Calculated properties

ScAl3N4 [Cm], at 600 K by DFT (r2SCAN) -> median phonon MFP for thermal transport 43 nm, median group speed of heat-conducting phonon modes 5.0 km s⁻¹, median τ of heat-carrying phonons 8.3 ps
Ba3HfO9Sn2 [P-3m1], temperature: 600 K by DFT (r2SCAN) -> median phonon MFP for thermal transport 17 nm, median group speed of heat-conducting phonon modes 3.0 km s⁻¹, median τ of heat-carrying phonons 4.9 ps
ordered CuSiAs1.5P0.5 [C2], temperature: 600 K by DFT (r2SCAN) -> median phonon MFP for thermal transport 44 nm, median group speed of heat-conducting phonon modes 2.5 km s⁻¹, median τ of heat-carrying phonons 15 ps
Ba3FeS6U [R-3c], temperature: 300 K by r2SCAN+rVV10 -> median phonon MFP for thermal transport 33 nm, median group speed of heat-conducting phonon modes 2.3 km s⁻¹, median τ of heat-carrying phonons 14 ps
CdBe2Se3 [Fdd2], at 600 K by DFT (r2SCAN) -> median phonon MFP for thermal transport 80 nm, median group speed of heat-conducting phonon modes 2.3 km s⁻¹, median τ of heat-carrying phonons 29 ps
NaInO2 [R-3m], at 600 K by DFT (r2SCAN) -> median phonon MFP for thermal transport 12 nm, median group speed of heat-conducting phonon modes 3.3 km s⁻¹, median τ of heat-carrying phonons 3.4 ps
gamma-manganese sulfide, temperature: 300 K by DFT (r2SCAN) -> median phonon MFP for thermal transport 140 nm, median group speed of heat-conducting phonon modes 2.2 km s⁻¹, median τ of heat-carrying phonons 65 ps
LaScTe3 [Pnma], at 600 K by r2SCAN+rVV10 -> median phonon MFP for thermal transport 5.6 nm, median group speed of heat-conducting phonon modes 1.5 km s⁻¹, median τ of heat-carrying phonons 3.5 ps
AgCo5S8 [F-43m], temperature: 600 K by DFT (r2SCAN) -> median phonon MFP for thermal transport 73 nm, median group speed of heat-conducting phonon modes 2.9 km s⁻¹, median τ of heat-carrying phonons 23 ps
Ba2Cr3O7Y [Pmmm], temperature: 300 K by r2SCAN+U -> median phonon MFP for thermal transport 16 nm, median group speed of heat-conducting phonon modes 3.1 km s⁻¹, median τ of heat-carrying phonons 7.4 ps
ClCuSeTe [P21/c], temperature: 300 K by r2SCAN+rVV10 -> median phonon MFP for thermal transport 31 nm, median group speed of heat-conducting phonon modes 1.5 km s⁻¹, median τ of heat-carrying phonons 18 ps
AlGaMgO4 [P4122], temperature: 600 K by DFT (r2SCAN) -> median phonon MFP for thermal transport 60 nm, median group speed of heat-conducting phonon modes 5.0 km s⁻¹, median τ of heat-carrying phonons 11 ps
Ba2CoLa2O12Te2 [R-3], temperature: 600 K by r2SCAN+U -> median phonon MFP for thermal transport 15 nm, median group speed of heat-conducting phonon modes 2.6 km s⁻¹, median τ of heat-carrying phonons 5.1 ps
zinc-blende aluminum nitride, temperature: 300 K by DFT (r2SCAN) -> median phonon MFP for thermal transport 170 nm, median group speed of heat-conducting phonon modes 6.4 km s⁻¹, median τ of heat-carrying phonons 24 ps
CdO3V [Pnma], temperature: 600 K by r2SCAN+U -> median phonon MFP for thermal transport 8.3 nm, median group speed of heat-conducting phonon modes 2.3 km s⁻¹, median τ of heat-carrying phonons 3.5 ps
CsMnSe3Sm [Cmcm], temperature: 600 K by r2SCAN+rVV10 -> median phonon MFP for thermal transport 4.9 nm, median group speed of heat-conducting phonon modes 1.4 km s⁻¹, median τ of heat-carrying phonons 3.9 ps
CuIn2PSe2 [I-4m2], at 300 K by r2SCAN+rVV10 -> median phonon MFP for thermal transport 300 nm, median group speed of heat-conducting phonon modes 2.2 km s⁻¹, median τ of heat-carrying phonons 140 ps
CO7SiY2 [P-1], temperature: 300 K by DFT (r2SCAN) -> median phonon MFP for thermal transport 25 nm, median group speed of heat-conducting phonon modes 3.4 km s⁻¹, median τ of heat-carrying phonons 7.2 ps
Cr5MgS8 [I-4m2], temperature: 600 K by DFT (r2SCAN) -> median phonon MFP for thermal transport 45 nm, median group speed of heat-conducting phonon modes 3.2 km s⁻¹, median τ of heat-carrying phonons 13 ps
O8SnSr6 [Fm-3m], temperature: 600 K by DFT (r2SCAN) -> median phonon MFP for thermal transport 23 nm, median group speed of heat-conducting phonon modes 3.1 km s⁻¹, median τ of heat-carrying phonons 6.3 ps
SrCrP2O7 [P21/c], at 300 K by r2SCAN+U -> median phonon MFP for thermal transport 22 nm, median group speed of heat-conducting phonon modes 2.9 km s⁻¹, median τ of heat-carrying phonons 6.3 ps
La2O5S2Zr2 [I4/mmm], temperature: 300 K by DFT (r2SCAN) -> median phonon MFP for thermal transport 56 nm, median group speed of heat-conducting phonon modes 3.0 km s⁻¹, median τ of heat-carrying phonons 16 ps
platinum pyrophosphate [P21/c], temperature: 300 K by DFT (r2SCAN) -> median phonon MFP for thermal transport 94 nm, median group speed of heat-conducting phonon modes 3.2 km s⁻¹, median τ of heat-carrying phonons 26 ps
AsGa3Se2Te [Cm], temperature: 600 K by r2SCAN+rVV10 -> median phonon MFP for thermal transport 23 nm, median group speed of heat-conducting phonon modes 1.8 km s⁻¹, median τ of heat-carrying phonons 12 ps
LaMg3As3 [R-3], at 600 K by r2SCAN+rVV10 -> median phonon MFP for thermal transport 28 nm, median group speed of heat-conducting phonon modes 2.7 km s⁻¹, median τ of heat-carrying phonons 9.5 ps
F6GePd [R-3], temperature: 600 K by DFT (r2SCAN) -> median phonon MFP for thermal transport 18 nm, median group speed of heat-conducting phonon modes 3.1 km s⁻¹, median τ of heat-carrying phonons 5.9 ps
CdTe3Zn2 [Cc], temperature: 300 K by r2SCAN+rVV10 -> median phonon MFP for thermal transport 180 nm, median group speed of heat-conducting phonon modes 1.9 km s⁻¹, median τ of heat-carrying phonons 93 ps
S3SnSr [Cmcm], temperature: 600 K by DFT (r2SCAN) -> median phonon MFP for thermal transport 12 nm, median group speed of heat-conducting phonon modes 2.6 km s⁻¹, median τ of heat-carrying phonons 4.6 ps
CrB-type YGe [Cmcm], at 300 K by DFT (r2SCAN) -> median phonon MFP for thermal transport 35 nm, median group speed of heat-conducting phonon modes 2.5 km s⁻¹, median τ of heat-carrying phonons 14 ps
CaMgTe2 [R-3m], temperature: 300 K by r2SCAN+rVV10 -> median phonon MFP for thermal transport 24 nm, median group speed of heat-conducting phonon modes 2.0 km s⁻¹, median τ of heat-carrying phonons 12 ps
Mn2O7PV [Cm], temperature: 300 K by r2SCAN+U -> median phonon MFP for thermal transport 13 nm, median group speed of heat-conducting phonon modes 3.1 km s⁻¹, median τ of heat-carrying phonons 3.6 ps
ordered Hf0.25Zr0.75O2 [P-1], temperature: 600 K by DFT (r2SCAN) -> median phonon MFP for thermal transport 15 nm, median group speed of heat-conducting phonon modes 3.4 km s⁻¹, median τ of heat-carrying phonons 4.0 ps